{"formula": "Cl on O's site in amorphous InGaZnO4 of low density (5.24 g/cm³)", "case": "at an O site originally bonded to Zn at 1.99 Å, Zn at 2.00 Å, In at 2.05 Å, In at 2.16 Å", "xc": "HSE06", "remark": "a learned potential made the glass; not checked against measurements; one site in one model; the ion has left its site, so it's more like an interstitial near a neutral vacancy; includes a lasting rearrangement of the glass", "transition level below conduction band (+1/-1) [eV]": -0.69}